Simulation summary

At the r2SCAN+rVV10//rev-vdW-DF2 level, Ru(hfac)2(CO)2 adsorbed on Ru(0001) precovered with 15.7 Zn per nm² (1.59 nm² cell, hfac: hexafluoroacetylacetonate) (remark: the same calculation in rev-vdW-DF2 missed its lab check on clean surfaces; the clean surface was searched harder than the layer; it binds differently on the clean surface) shows a shift in adsorption energy vs. the clean surface (positive if weaker) of 3.81 eV.
According to rev-vdW-DF2, MoCl5 adsorbed on Mo(321) precovered with 7.2 CH3 per nm² (1.11 nm² cell) (remark: this method missed its lab check on clean surfaces; the layer rearranges into a higher form than its reference, and a lower one may exist; an adsorbed state may be short-lived; it may split as it lands; the search may have missed a lower arrangement of the layer) has a shift in adsorption energy vs. the clean surface (positive if weaker) of 4.18 eV.